GGA-PBEsol gives the v_O^× defect (next to 3 Al) in sillimanite (Al2SiO5) (pure-element reservoirs, 32-atom supercell) a formation energy E_f of 6.67 eV.

GGA-PBE predicts that the Sn_In defect (site 4 of 5) in In5GaP6 (P3m1) (with 20% tin) has a unit-cell edge length a of 4.217 Å, a length of lattice vector c of 20.31 Å, an average distance from the impurity site to the 4 nearest atoms of 2.580 Å and a relative variation of the volume per atom of 2.158 %.